Calculated properties

Calculations on AlTiSiN (No. 186) with HSE06 hybrid DFT yield a theoretical band gap of 0.00 eV.